Calculations on the Tc$_{3}$GaAl$_{2}$Si$_{3}$ (0 1 2) surface (Pmmn) with r²SCAN yield a surface energy of 2.18 J/m². Calculations on the V$_{2}$Mn$_{5}$Co$_{2}$Al$_{3}$ (01$\bar{1}$4) surface (P$\bar{3}$m1) with r²SCAN yield a surface energy of 2.07 J/m².